Computed values

1. cyclo[CCHCH(O)CHCHCH]* → CHCHCHCCHCHO* on Ir(111): r²SCAN+rVV10//rev-vdW-DF2 (remark: not checked against measurements) reaction energy (each species adsorbed separately) -0.59 eV
2. gaseous tris(acetylacetonato)indium (In(acac)3), C atom (bonded to O and 2 C; one of 6 alike), isolated molecule: r²SCAN+rVV10 bond length C-O 1.27 Å, shortest bond length C-C 1.40 Å, longest bond length C-C 1.50 Å
3. Heusler MgNi2In (Fm-3m, No. 225), r2SCAN-optimized geometry: HSE06 + Boltzmann transport with a constant mean free path (remark: not checked against measurements) transverse orbital magnetoresistance Δρ/ρ (averaged over three axes, with field times mean free path at 100 T nm) 1.2 %, transverse orbital magnetoresistance Δρ/ρ (averaged over three axes, with field times mean free path at 1000 T nm) 24 %, longitudinal orbital magnetoresistance Δρ/ρ (averaged over three axes, with field times mean free path at 100 T nm) 0.15 %, longitudinal orbital magnetoresistance Δρ/ρ (averaged over three axes, with field times mean free path at 1000 T nm) 4.4 %
4. SiO2 in non-crystalline form, reaction Si-O + H2 → Si-H + H-O of one molecule with one Si-O bond, one 1.63 Å bond taken as typical, in a 128° Si–O–Si linkage with 4 O on the attacked Si and 2 Si on the leaving-group O, reactant state with the molecule nearby: r²SCAN+rVV10 (remark: a learned potential made the glass) Bader charge of the attacked Si 3.26 e, Bader charge of the leaving O -1.64 e, Bader charge of the molecule's attacking H 0.01 e, Bader charge of the transferred H -0.01 e
5. CH3C(CH3)OH on Mo(110): rev-vdW-DF2 (remark: this method missed its lab check) formation energy (against CH4(g), H2O(g) and H2(g)) 1.61 eV
6. vacancy-compensated Sc-doped Pca2₁ Hf0.5Zr0.5O2, Sc on 6.25% of cation sites and vacancies on 1.56% of O sites, ε = +1% (biaxial), (001) film, Hf15Zr15Sc2O63 SQS supercell, uniform P reversal, spacer and polar layers trading places: DFT (r2SCAN) (remark: not checked against measurements) switching barrier 28.6 meV per formula unit, energy of the reversed state relative to the start, with the dopants left in place 8.7 meV per formula unit, spontaneous polarization (half the charge switched along c) 44.5 μC/cm²
7. 4H-silicon carbide (P63mc, No. 186), Ga-for-Si substitution, 4H polytype, Si(h) site, q = -1, no phonon-carrier scattering, defect concentration 1×10²⁰ cm⁻³, T = 300 K, RTA: r²SCAN + T-matrix and Boltzmann transport (remark: this method missed its lab check on dopants that give free carriers; the defect's scattering is probably a little low) phonon frequency (below which 50% of the heat is carried) 2.7 THz, phonon mean free path (below which 50% of the heat is carried) 1200 nm
8. InGaZnO4 in a low-density amorphous state at 4.75 g/cm³, O atom (bonded to 2 Ga and 1 Zn at 1.81 to 1.98 Å), quenched sample no. 4, free of defects: DFT (r2SCAN) (remark: such values missed their lab check; a learned potential made the glass) quadrupole coupling C_Q of ¹⁷O 4.26 MHz, field-gradient asymmetry η 0.66